* polar o-HfO$_2$ (100) (bulk Pmn2_1, free-standing slab, 7 cation layers), indexing cell: 3.4 × 5.1 × 3.8 Å, adsorbates: none: HSE06 on r2SCAN+rVV10 geometries (remark: not checked against measurements) parent-crystal ΔE vs. bulk monoclinic (P21/c) 135.6 meV per cation
* isolated slab with 7 metal-atom layers built from bulk ferroelectric Pca21 ZrO$_2$ in the (101) orientation, polar c axis, bare surfaces: PBEsol on r2SCAN+rVV10 geometries (remark: not checked against measurements) parent-crystal ΔE vs. bulk monoclinic (P21/c) 52.3 meV per cation